{"formula": "normal near-interfacial Si-Si bond (H added) in SiO2-on-Si(001) model 3", "case": "located in Si, interface 1 at a distance of 1.6 Å", "xc": "HSE", "remark": "one site in one model; the passivant doesn't stay bonded at the defect; the defect moves or rebonds away from this site; not checked against measurements", "detachment energy of hydrogen as a free atom, with the charge state staying at 0 [eV]": 1.76, "dissociation energy to release a free H atom with the Fermi level at midgap of Si (positive if bound) [eV]": 1.76, "hydrogen binding energy referenced to the free atom for a Fermi level at the silicon conduction band edge (positive when bound) [eV]": 1.86}
{"formula": "O vacancy with added H near the interface of SiO2 on the polar faces of 4H-SiC", "case": "d = 0.9 Å into a-SiO2 from interface 1, 4H-SiC(0001) Si face / a-SiO2", "xc": "HISS", "remark": "one site in one model; not checked against measurements", "detachment energy of hydrogen as a free atom, with the charge state staying at +1 [eV]": 4.12, "H binding energy E_b (vs. free atom, positive = bound, E_F at the 4H-SiC VBM) [eV]": 2.83, "E_bind(H) (isolated-atom reference, exothermic positive, E_F at midgap of 4H-SiC) [eV]": 2.34}
{"formula": "Sn_Ga-H complex near the a-Al2O3/a-InGa3Zn2O8 interface", "case": "6.3 Å deep in a-InGa3Zn2O8, measured from interface 1", "xc": "HISS", "remark": "one site in one model; not checked against measurements", "detachment energy of hydrogen as a free atom, with the charge state staying at +1 [eV]": 1.22}
{"formula": "W replacing Ga, with added H, close to the interface of the a-SiO2/a-InGaZnO4 heterostructure, model no. 2", "case": "2.5 Å deep in a-InGaZnO4, measured from interface 1", "xc": "HISS", "remark": "one site in one model; includes a wider rearrangement of the stack; the passivant doesn't stay bonded at the defect; its depth differs with its charge; not checked against measurements", "E_b(H) at E_F = E_C of a-InGaZnO4 (vs. free H atom, E_b > 0 means bound) [eV]": 3.16}
{"formula": "oxygen vacancy with incorporated hydrogen near the interface between amorphous Al2O3 and the amorphous InGaZnO4 beneath it", "case": "0.7 Å deep in a-InGaZnO4, measured from interface 2", "xc": "HISS", "remark": "one site in one model; not checked against measurements", "detachment energy of hydrogen as a free atom, with the charge state staying at +1 [eV]": 4.31}
{"formula": "an O vacancy with added H near the interface of amorphous HfO2 on amorphous In3GaZn2O8", "case": "5.1 Å into the amorphous HfO2 from interface 1", "xc": "HISS", "remark": "one site in one model; the defect moves or rebonds away from this site; a lower structure may be missing; not checked against measurements", "E_b(H) at E_F = E_C of a-In3GaZn2O8 (vs. free H atom, E_b > 0 means bound) [eV]": 2.58}
{"formula": "an O vacancy with added H near the interface of amorphous Al2O3 on bixbyite In2O3(001)", "case": "5.2 Å into the amorphous Al2O3 from interface 1", "xc": "HISS", "remark": "one site in one model; the defect moves or rebonds away from this site; includes a wider rearrangement of the stack; not checked against measurements", "detachment energy of hydrogen as a free atom, with the charge state staying at +1 [eV]": 3.59}
{"formula": "Si dangling bond (backed by two Si and one O) with added H near the interface of HfO2/nitrided SiO2 on Si(001)", "case": "0.4 Å beneath the top (001) surface of Si in contact with SiO2, interface 1", "xc": "HSE", "remark": "one site in one model; a lower structure may be missing; this method missed its lab check", "detachment energy of hydrogen as a free atom, with the charge state staying at 0 [eV]": 3.63, "energy required to remove H as a free atom with E_F at the top of the Si valence band [eV]": 3.34, "dissociation energy to release a free H atom with the Fermi level at midgap of Si (positive if bound) [eV]": 3.63, "hydrogen binding energy referenced to the free atom for a Fermi level at the silicon conduction band edge (positive when bound) [eV]": 3.61}
{"formula": "As dangling bond (backed by one Al, one Ga and one In) with added H near the interface of Al2O3 on As-terminated In0.5Ga0.5As(001)", "case": "depth 0.8 Å in In0.5Ga0.5As from interface 2, between its lower As-terminated (001) face and Al2O3", "xc": "HSE", "remark": "one site in one model; the defect moves or rebonds away from this site; a lower structure may be missing; not checked against measurements", "energy gain upon attaching an isolated hydrogen atom with the electron chemical potential at the VBM of In0.5Ga0.5As [eV]": 2.06, "energy gain on capture of a neutral H atom from vacuum (Fermi level at the centre of the In0.5Ga0.5As gap, positive if exothermic) [eV]": 2.32}
{"formula": "Al_In-H complex near the a-Al2O3/a-In3GaZn2O8 interface", "case": "6.6 Å deep in a-In3GaZn2O8, measured from interface 1", "xc": "r²SCAN", "remark": "one site in one model; not checked against measurements", "detachment energy of hydrogen as a free atom when the Fermi level lies at the valence band edge of amorphous In3GaZn2O8 [eV]": 4.71, "binding energy E_b referenced to an isolated H atom, positive for a bound state, for the Fermi level at the middle of the amorphous In3GaZn2O8 band gap [eV]": 4.12, "E_b(H) at E_F = E_C of a-In3GaZn2O8 (vs. free H atom, E_b > 0 means bound) [eV]": 3.53}
{"formula": "an O vacancy with added H near the interface of amorphous HfO2 on amorphous InGaZn4O7", "case": "0.6 Å into the amorphous InGaZn4O7 from interface 1", "xc": "HISS", "remark": "one site in one model; a nearby site is lower; a lower state of another sort isn't counted; includes a wider rearrangement of the stack; a lower structure may be missing; the passivant doesn't stay bonded at the defect; its depth differs with its charge; not checked against measurements", "detachment energy of hydrogen as a free atom, with the charge state staying at +2 [eV]": 1.27, "detachment energy of hydrogen as a free atom when the Fermi level lies at the valence band edge of amorphous InGaZn4O7 [eV]": 7.14, "binding energy E_b referenced to an isolated H atom, positive for a bound state, for the Fermi level at the middle of the amorphous InGaZn4O7 band gap [eV]": 5.44, "E_b(H) at E_F = E_C of a-InGaZn4O7 (vs. free H atom, E_b > 0 means bound) [eV]": 3.75}
{"formula": "Ga dangling bond (backed by three N) with added H near the interface of SiO2 on the polar faces of GaN", "case": "0.7 Å from the SiO2/Ga-face GaN(0001) interface (interface 1), on the GaN side", "xc": "HISS", "remark": "one site in one model; a lower structure may be missing; the passivant doesn't stay bonded at the defect; the defect moves or rebonds away from this site; its depth differs with its charge; not checked against measurements", "energy gain upon attaching an isolated hydrogen atom with the electron chemical potential at the VBM of GaN [eV]": 3.93}
{"formula": "In on Si's site with added H near the interface of HfO2/SiO2 on Si0.75Ge0.25(001) strained to Si", "case": "3.0 Å into the Si0.75Ge0.25 from interface 1, the upper (001) face of Si0.75Ge0.25 against SiO2", "xc": "HISS", "remark": "one site in one model; not checked against measurements", "detachment energy of hydrogen as a free atom, with the charge state staying at 0 [eV]": 2.38, "energy gain upon attaching an isolated hydrogen atom with the electron chemical potential at the VBM of Si0.75Ge0.25 [eV]": 2.38, "energy gain on capture of a neutral H atom from vacuum (Fermi level at the centre of the Si0.75Ge0.25 gap, positive if exothermic) [eV]": 1.95, "binding energy with respect to free atomic hydrogen for a Fermi level at the Si0.75Ge0.25 conduction-band edge (positive means favourable) [eV]": 1.37}
{"formula": "SiO2 on Si0.75Ge0.25(110) strained to Si", "case": "Si dangling bond (backed by three Si, a centre of the Pb family) with added H near the interface, 0.8 Å into the Si0.75Ge0.25 from interface 2", "xc": "HISS", "remark": "one site in one model; a lower structure may be missing; the same calculation in HSE06 missed its lab check", "detachment energy of hydrogen as a free atom, with the charge state staying at 0 [eV]": 3.42, "energy gain upon attaching an isolated hydrogen atom with the electron chemical potential at the VBM of Si0.75Ge0.25 [eV]": 3.40, "energy gain on capture of a neutral H atom from vacuum (Fermi level at the centre of the Si0.75Ge0.25 gap, positive if exothermic) [eV]": 3.42, "binding energy with respect to free atomic hydrogen for a Fermi level at the Si0.75Ge0.25 conduction-band edge (positive means favourable) [eV]": 3.42}